Simulation summary

| Compound | Space group | Theory | Result | observed |
|---|---|---|---|---|
| rhombohedral YPtI | R$\bar{3}$m | r2SCAN+rVV10 | density 7.79 g/cm³; energy above competing phases 162 meV/atom; cohesive energy 5.23 eV/atom | - |
| monoclinic tricalcium uranate | P2$_1$/c | r2SCAN | density 5.34 g/cm³; energy above competing phases 25 meV/atom; cohesive energy 6.27 eV/atom | - |
| tetragonal YbClF | P4/nmm | r2SCAN | density 7.34 g/cm³; energy above competing phases -45 meV/atom; cohesive energy 4.78 eV/atom | - |
| hexagonal SnTa$_2$MoS$_6$ | P$\bar{6}$m2 | LDA | density 6.93 g/cm³; states at Fermi level 0.34 per eV per atom | - |
| tetragonal Rb$_2$SrCl$_4$ | I4/mmm | r2SCAN+rVV10 | density 3.30 g/cm³; cohesive energy 3.74 eV/atom | - |
| Ti$_2$GeC MAX phase | - | r2SCAN | density 5.63 g/cm³; energy above competing phases -3 meV/atom; cohesive energy 6.10 eV/atom; states at Fermi level 0.39 per eV per atom | density 5.68 g/cm³ (theoretical density from lattice parameters) |
| tetragonal CuZn$_2$GaS$_4$ | I$\bar{4}$2m | r2SCAN | density 4.27 g/cm³; energy above competing phases 3 meV/atom | - |
| orthorhombic germanium(II) telluride | Pnma | r2SCAN+rVV10 | density 5.86 g/cm³; cohesive energy 3.29 eV/atom | GeTe (R3m): density 6.14 g/cm³, cohesive energy 589 kJ/mol (heats of formation) |
| tetragonal TaVO$_5$ | P4/n | r2SCAN | density 5.70 g/cm³; cohesive energy 6.64 eV/atom | - |
| tetragonal SmTh$_2$SnC | P4/mmm | r2SCAN | density 9.54 g/cm³; energy above competing phases 75 meV/atom; states at Fermi level 0.70 per eV per atom | - |
| rhombohedral K$_2$SrBe$_2$F$_8$ | R$\bar{3}$m | r2SCAN | density 3.28 g/cm³; cohesive energy 5.00 eV/atom | - |
| hexagonal Nb$_4$SnB$_2$S | P$\bar{6}$m2 | r2SCAN | density 7.37 g/cm³; energy above competing phases -2 meV/atom; states at Fermi level 0.37 per eV per atom | - |
| cubic LiMg$_2$In | Fm$\bar{3}$m | PBE | density 3.35 g/cm³; energy above competing phases 8 meV/atom; cohesive energy 1.88 eV/atom; states at Fermi level 0.32 per eV per atom | - |
| cubic RuOsSi$_2$ | Fm$\bar{3}$m | PBEsol | density 11.56 g/cm³; states at Fermi level 0.14 per eV per atom | - |
| cubic caesium hexafluorogermanate | Fm$\bar{3}$m | r2SCAN | density 4.14 g/cm³; energy above competing phases -65 meV/atom; cohesive energy 4.19 eV/atom | density 4.1 g/cm³ (298 K) |
| tetragonal Na$_2$PtAs$_2$ | P4/mbm | r2SCAN | density 6.54 g/cm³; cohesive energy 3.31 eV/atom; states at Fermi level 0.232 per eV per atom | - |